Simulation summary

formula; symmetry; method; result
Sr2Sc2Bi2S; I4/mmm; r²SCAN+rVV10; "mean Bader charge on strontium atoms 1.37 e; mean Bader charge on scandium atoms 1.44 e; mean Bader charge on bismuth atoms -1.93 e; mean Bader charge on sulfur atoms -1.76 e"
Cd2VO3(PO4); Cm, monoclinic; DFT (r2SCAN); "mean Bader charge on cadmium atoms 1.44 e; mean Bader charge on vanadium atoms 2.30 e; mean Bader charge on phosphorus atoms 3.88 e; mean Bader charge on oxygen atoms -1.30 e"
Sr3Pt7Zn2; R-3m, rhombohedral; DFT (r2SCAN); "mean Bader charge on strontium atoms 1.41 e; mean Bader charge on platinum atoms -0.74 e; mean Bader charge on zinc atoms 0.47 e"
phi-AgIn2; I4/mcm, tetragonal; DFT (r2SCAN); "mean Bader charge on silver atoms -0.42 e; mean Bader charge on indium atoms 0.21 e"
LaEuTe2; R-3m, rhombohedral; r²SCAN+rVV10; "mean Bader charge on lanthanum atoms 1.55 e; mean Bader charge on europium atoms 1.34 e; mean Bader charge on tellurium atoms -1.45 e"
Pd6Pt5In; Cmmm; DFT (r2SCAN); "mean Bader charge on palladium atoms 0.03 e; mean Bader charge on platinum atoms -0.23 e; mean Bader charge on indium atoms 1.00 e"
Pd4Pt4Te; I4/mmm, tetragonal; DFT (r2SCAN); "mean Bader charge on palladium atoms 0.02 e; mean Bader charge on platinum atoms -0.18 e; mean Bader charge on tellurium atoms 0.63 e"
SrMg4Ga2; Cmmm; DFT (r2SCAN); "mean Bader charge on strontium atoms 1.35 e; mean Bader charge on magnesium atoms 0.81 e; mean Bader charge on gallium atoms -2.29 e"
Rh6Sn4B; P63/mmc, hexagonal; DFT (r2SCAN); "mean Bader charge on rhodium atoms -0.50 e; mean Bader charge on tin atoms 0.71 e; mean Bader charge on boron atoms 0.17 e"
CsKHfSe3; C2/c, monoclinic; r²SCAN+rVV10; "mean Bader charge on cesium atoms 0.80 e; mean Bader charge on potassium atoms 0.81 e; mean Bader charge on hafnium atoms 2.05 e; mean Bader charge on selenium atoms -1.22 e"
BaNd2PtO5; P4/mbm, tetragonal; DFT (r2SCAN); "mean Bader charge on barium atoms 1.55 e; mean Bader charge on neodymium atoms 2.15 e; mean Bader charge on platinum atoms 0.69 e; mean Bader charge on oxygen atoms -1.31 e"
Ba6Ge5N2; Pmmn, orthorhombic; DFT (r2SCAN); "mean Bader charge on barium atoms 1.24 e; mean Bader charge on germanium atoms -0.79 e; mean Bader charge on nitrogen atoms -1.72 e"
FeNi3; C2/m, monoclinic; DFT (r2SCAN); "mean Bader charge on iron atoms 0.40 e; mean Bader charge on nickel atoms -0.13 e"
lutetium oxychloride (LuOCl); R-3m, rhombohedral; r²SCAN+rVV10; "mean Bader charge on lutetium atoms 2.16 e; mean Bader charge on oxygen atoms -1.42 e; mean Bader charge on chlorine atoms -0.74 e"
SrMgBiI; R-3m, rhombohedral; r²SCAN+rVV10; "mean Bader charge on strontium atoms 1.49 e; mean Bader charge on magnesium atoms 1.52 e; mean Bader charge on bismuth atoms -2.23 e; mean Bader charge on iodine atoms -0.78 e"
YbGa; Pm-3m, cubic; DFT (r2SCAN); "mean Bader charge on ytterbium atoms 1.25 e; mean Bader charge on gallium atoms -1.25 e"
TlS3Br; P-1; r²SCAN+rVV10; "mean Bader charge on thallium atoms 0.66 e; mean Bader charge on sulfur atoms -0.01 e; mean Bader charge on bromine atoms -0.64 e"
ZrRh3Ge2; P63/mmc, hexagonal; DFT (r2SCAN); "mean Bader charge on zirconium atoms 1.79 e; mean Bader charge on rhodium atoms -0.74 e; mean Bader charge on germanium atoms 0.21 e"
Ca3LaV4O12; Pm, monoclinic; r²SCAN+U; "mean Bader charge on calcium atoms 1.61 e; mean Bader charge on lanthanum atoms 2.14 e; mean Bader charge on vanadium atoms 2.14 e; mean Bader charge on oxygen atoms -1.30 e"
monoclinic thallium gallium disulfide; -; r²SCAN+rVV10; "mean Bader charge on thallium atoms 0.66 e; mean Bader charge on gallium atoms 1.30 e; mean Bader charge on sulfur atoms -0.98 e"
Ba4PtAu; C2/c, monoclinic; r²SCAN+rVV10; "mean Bader charge on barium atoms 0.82 e; mean Bader charge on platinum atoms -1.79 e; mean Bader charge on gold atoms -1.49 e"
BaCu3Zn2; Cmcm, orthorhombic; DFT (r2SCAN); "mean Bader charge on barium atoms 1.19 e; mean Bader charge on copper atoms -0.37 e; mean Bader charge on zinc atoms -0.04 e"
SrLaMnTaO6; Pc, monoclinic; r²SCAN+U; "mean Bader charge on strontium atoms 1.62 e; mean Bader charge on lanthanum atoms 2.16 e; mean Bader charge on manganese atoms 1.54 e; mean Bader charge on tantalum atoms 2.96 e; mean Bader charge on oxygen atoms -1.38 e"
Ca2Ag2Ga3; C2/m, monoclinic; DFT (r2SCAN); "mean Bader charge on calcium atoms 1.36 e; mean Bader charge on silver atoms -0.76 e; mean Bader charge on gallium atoms -0.40 e"
MnPaNpO6; P21/c, monoclinic; r²SCAN+U; "mean Bader charge on manganese atoms 1.55 e; mean Bader charge on protactinium atoms 2.99 e; mean Bader charge on neptunium atoms 2.74 e; mean Bader charge on oxygen atoms -1.21 e"
NaGd2F7; R-3m, rhombohedral; DFT (r2SCAN); "mean Bader charge on sodium atoms 0.92 e; mean Bader charge on gadolinium atoms 2.36 e; mean Bader charge on fluorine atoms -0.81 e"
C8H14B2F8N2; P21/c, monoclinic; r²SCAN+rVV10; "mean Bader charge on carbon atoms 0.36 e; mean Bader charge on hydrogen atoms 0.12 e; mean Bader charge on boron atoms 2.51 e; mean Bader charge on nitrogen atoms -1.30 e; mean Bader charge on fluorine atoms -0.86 e"
SrNi(CN)4·5H2O; C2/m; r²SCAN+rVV10; "mean Bader charge on strontium atoms 1.71 e; mean Bader charge on nickel atoms 0.77 e; mean Bader charge on carbon atoms 0.85 e; mean Bader charge on oxygen atoms -1.24 e; mean Bader charge on nitrogen atoms -1.46 e; mean Bader charge on hydrogen atoms 0.62 e"
Sr3Au2Zn; Pnma, orthorhombic; DFT (r2SCAN); "mean Bader charge on strontium atoms 1.29 e; mean Bader charge on gold atoms -1.73 e; mean Bader charge on zinc atoms -0.42 e"
C7H5LaO7S; P-1; r²SCAN+rVV10; "mean Bader charge on lanthanum atoms 2.32 e; mean Bader charge on hydrogen atoms 0.31 e; mean Bader charge on carbon atoms 0.31 e; mean Bader charge on oxygen atoms -1.34 e; mean Bader charge on sulfur atoms 3.32 e"
Ca2PbZrO6; R3, rhombohedral; DFT (r2SCAN); "mean Bader charge on calcium atoms 1.60 e; mean Bader charge on lead atoms 2.13 e; mean Bader charge on zirconium atoms 2.64 e; mean Bader charge on oxygen atoms -1.33 e"
Mg2Ir5AlP2; P4/mbm, tetragonal; DFT (r2SCAN); "mean Bader charge on magnesium atoms 1.69 e; mean Bader charge on iridium atoms -1.05 e; mean Bader charge on aluminum atoms 2.04 e; mean Bader charge on phosphorus atoms -0.07 e"